Simulation summary

Crystal  Space group  Theory  Result  experiment
Pd2In3  P-3m1  BEEF-vdW  cell volume per atom 21.3 Å³/atom  -
Pt2B  P63/mmc  B3LYP  net magnetic moment μ 0.00 μB per atom  -
orthorhombic C1 Nb2  Pnma  PBE0  cell volume per atom 13.8 Å³/atom  -
fluorite CdF2  Fm-3m  BLYP  bulk elastic modulus 89 GPa  bulk modulus = 106 GPa